Calculated properties

With SG4, we obtain for Al2B3As3Sb2 (#44) a density of states within about 0.2 eV of the Fermi energy of 0.123 states/eV per atom.

Calculations on Y2Ni3SnGe4 (#115) (on the lattice of Y2Ni3AlGe4) with r2SCAN meta-GGA yield a density of states within about 0.2 eV of the Fermi energy of 0.296 states/eV per atom.

With r2SCAN meta-GGA, we obtain for La3BiSe2 (#164) (+0.5% biaxial strain in the (0001) plane) a density of states within about 0.2 eV of the Fermi energy of 0.487 states/eV per atom, an energy relative to the unstrained structure of 0.444 meV/atom and a mean in-plane normal stress in the tension-positive convention of 0.454 GPa.

With TM, we obtain for W2AlC (#194) (+3.38% shear strain between [11-20] and [0001]) a density of states within about 0.2 eV of the Fermi energy of 0.663 states/eV per atom.

Calculations on RuSe2 (ruthenium diselenide) (#136) with DFT (PBEsol) (remark: doubtful: the average over energy may be far from the value at the Fermi level itself, and can even change the other way) yield a density of states within about 0.2 eV of the Fermi energy of 0.481 states/eV per atom.

With PBEsol+SOC, we obtain for CmPt2 (#227) (at 12 GPa) a density of states within about 0.2 eV of the Fermi energy of 0.461 states/eV per atom, a largest local magnetic moment (spin contribution) of 6.356 μB and a largest single-atom μ_orb (magnitude) of 0.131 μB.

Calculations on L12 TiPt3 (Pm-3m) (+0.5% uniaxial strain along [001]) with DFT (PBEsol) (remark: doubtful) yield a density of states within about 0.2 eV of the Fermi energy of 0.454 states/eV per atom.

With DFT (PBEsol), we obtain for Co4Cu3 (I4/mmm) (-2% uniaxial strain along [100]) a density of states within about 0.2 eV of the Fermi energy of 0.984 states/eV per atom, a spin polarization near EF of -63.83 %, a largest local magnetic moment (spin contribution) of 1.530 μB, an energy relative to the unstrained structure of 2.821 meV/atom and an axial stress under uniaxial loading (tensile positive) of -3.930 GPa.

Calculations on Pt (R-3m) with WC yield a density of states within about 0.2 eV of the Fermi energy of 1.826 states/eV per atom and a mean carrier speed at the Fermi energy of 3.580 10⁵ m/s.

With DFT (PBEsol), we obtain for Ir2PdSi2 (#127) (on the lattice of Co2PdSi2) a density of states within about 0.2 eV of the Fermi energy of 0.273 states/eV per atom.

With DFT (PBEsol), we obtain for D019 Fe3Ga (#194) (+2% uniaxial strain along [0001]) a density of states within about 0.2 eV of the Fermi energy of 0.727 states/eV per atom, a spin polarization near EF of -2.13 %, a largest local magnetic moment (spin contribution) of 2.191 μB, a spin-orbit-induced magnetic anisotropy energy (positive for an easy axis) of -0.141 meV/atom, a Ku of -1.936 MJ/m³ and an orbital contribution to the magnetic moment of the most magnetic element of 0.053 μB. Measurements on unstrained Fe3Ga (Fm-3m) find an ordered moment of 1.5 μB (for Fe, 298 K, site A).

With OFR2, we obtain for MnFeSi2 (#4) a density of states within about 0.2 eV of the Fermi energy of 0.810 states/eV per atom, a spin polarization near EF of -21.12 % and a largest local magnetic moment (spin contribution) of 1.771 μB.

With AM05, we obtain for Pd5PbAs (#123) (-2.4% biaxial strain in the (001) plane) (remark: doubtful) a density of states within about 0.2 eV of the Fermi energy of 0.336 states/eV per atom.

With HISS+SOC, we obtain for TiAl8 (I4/mmm) a density of states within about 0.2 eV of the Fermi energy of 0.422 states/eV per atom.

With DFT (PBEsol), we obtain for MoIrRh3Ni3 (#115) (remark: doubtful) a density of states within about 0.2 eV of the Fermi energy of 1.612 states/eV per atom.

Calculations on Hf2ZnC (#194) with DFT (PBEsol) yield a density of states within about 0.2 eV of the Fermi energy of 0.621 states/eV per atom.

With r2SCAN+D4+SOC, we obtain for Sr4AuZn3 (#25) (-3% biaxial strain in the (001) plane) a density of states within about 0.2 eV of the Fermi energy of 0.717 states/eV per atom.

Calculations on CoCuSn2 (P-3m1) with vdW-DF yield a density of states within about 0.2 eV of the Fermi energy of 0.765 states/eV per atom and a mean carrier speed at the Fermi energy of 4.806 10⁵ m/s.

With vdW-DF, we obtain for vanadium dioxide(R) (+1.5% shear strain between [110] and [001]) a density of states within about 0.2 eV of the Fermi energy of 0.504 states/eV per atom, a spin polarization near EF of 98.97 % and a largest local magnetic moment (spin contribution) of 1.023 μB.

With r2SCAN+SOC, we obtain for Cs2UI6 (#164) (remark: doubtful) a density of states within about 0.2 eV of the Fermi energy of 0.465 states/eV per atom.

With OFR2, we obtain for ordered Cs0.5Na0.5CdSb (#164) (+3% uniaxial strain along [1-100]) a density of states within about 0.2 eV of the Fermi energy of 0.092 states/eV per atom.

Calculations on CrIr3Ru2 (#38) (-1% uniaxial strain along [010]) with DFT (PBEsol) yield a density of states within about 0.2 eV of the Fermi energy of 0.749 states/eV per atom, an energy relative to the unstrained structure of 2.637 meV/atom and an axial stress under uniaxial loading (tensile positive) of -6.180 GPa.

Calculations on ordered Ba0.5Sr0.5ZnSn (#164) with DFT-LDA yield a density of states within about 0.2 eV of the Fermi energy of 0.264 states/eV per atom.

With DFT (PBEsol), we obtain for Sc3Te4 (#12) a density of states within about 0.2 eV of the Fermi energy of 0.509 states/eV per atom.